Calculated properties

compound, symmetry, functional, electron density of states mass [m_e], effective density of conduction states at 300 K [per cm³], distance to the next conduction band of its spin [eV], distance to the conduction bottom of the other spin [eV], hole mass [m_e], hole density of states mass [m_e]
K₂PuAs₂O₆, C2/m, r2SCAN, 4.5, 2.4e+20, 0.15, 1.06, 2.8, 7.2